Computed values

[HSE06 hybrid DFT] diamond cubic elemental silicon, C–C defect pair (C_i–C_Si), charge -1, spin 1/2, about C2v symmetry, nucleus: Si with 4 Si at 2.35 to 2.36 Å, 9.24 Å from the atom with the most spin, mean of 4 alike (remark: rough, as it's sensitive to the k-mesh; the isotropic part lacks core polarization): isotropic ²⁹Si hyperfine coupling a = -4.42 MHz, axial ²⁹Si hyperfine coupling b (A∥ = a + 2b) = -0.14 MHz